r²SCAN+rVV10 run on AgYAs (P63/mmc), on the lattice of YPdAs finished: density of states within about 0.2 eV of the Fermi level = 0.565 states/eV per atom
GGA-PBEsol run on AlMo (Cmmm), on the lattice of NbAl finished: density of states within about 0.2 eV of the Fermi level = 0.823 states/eV per atom, mean Fermi velocity = 5.631 10⁵ m/s
r²SCAN run on Au2Cd (Immm) finished: density of states within about 0.2 eV of the Fermi level = 0.279 states/eV per atom, mean Fermi velocity = 13.74 10⁵ m/s, shear modulus (Hill average) = 19.91 GPa, Young's modulus (Hill average) = 56.59 GPa, Poisson's ratio (Hill average) = 0.421, longitudinal speed of sound in a polycrystal = 3.096 km/s
rVV10+SOC run on Sn2VS5Se (P3m1) finished: density of states within about 0.2 eV of the Fermi level = 0.300 states/eV per atom, largest spin moment on one atom = 1.222 μB, largest orbital moment on one atom, in size = 0.021 μB